{"formula": "HCOO adsorbed on Rh(211) precovered with 1.7 (EtCp) per nm²", "case": "1.78 nm² cell", "xc": "optB88-vdW//rev-vdW-DF2", "remark": "the same calculation in rev-vdW-DF2 missed its lab check on clean surfaces; the clean surface's cell may differ in width", "change in adsorption energy from the clean surface (positive if weaker) [eV]": -0.17}
{"formula": "HCOOH adsorbed on Ru(0001) precovered with 1.3 chd per nm²", "case": "1.59 nm² cell, chd: 1,3-cyclohexadiene", "xc": "r²SCAN+rVV10//rev-vdW-DF2", "remark": "the same calculation in rev-vdW-DF2 missed its lab check on clean surfaces; the search may have missed a lower arrangement of the layer; the clean surface's cell may differ in width", "change in adsorption energy from the clean surface (positive if weaker) [eV]": 0.07}